Simulation summary

compound	space group	case	functional	remark	result
non-crystalline HfO₂ carrying 6.7 OH per nm² of surface	-	surface O atom (bonded to H and 2 Hf, and to Zr of the adsorbate; 2.2 Å below the adsorbate-free surface's top heavy atom) beside intact adsorbed ZrCl4, adsorbate coverage of 0.84 per nm²	r²SCAN on r²SCAN+rVV10 geometries	one small patch, and a learned potential made the glass; a bond of the surface opens	ground-state Bader charge of O -1.33 e; QTAIM charge of O in the presence of the core hole, including the hole's charge -0.92 e
Pt	Fm3̄m, cubic	O–vacancy complex, O at a site neighboring 3 Pt	r2SCAN	run without spin, though r2SCAN would give the crystal moments	net Bader charge of oxygen -0.71 e; volume of the O atom's Bader basin 9.2 Å3